Calculated properties

Crystal	Case	Theory	Remark	Result
gaseous WOCl4(thf)	name: tetrachlorooxo(tetrahydrofuran)tungsten	ωB97M-V//ωB97X-D3(BJ)	-	energy change of the anion on relaxation from the neutral geometry -0.26 eV
gaseous PdCp2	name: bis(cyclopentadienyl)palladium	ωB97M-V//ωB97X-D3(BJ)	a ground state's spin is unsure	anion relaxation energy, E(rearranged minimum) − E(neutral geometry) -0.68 eV